DFT results

DFT-r2SCAN run on ordered MgS₀.₂Te₀.₈ (I-4m2) finished: atomic volume = 31.1 Å³/atom
HSEsol run on AlGa3P2As2 (P-1) finished: CBM effective mass = 0.24 m_e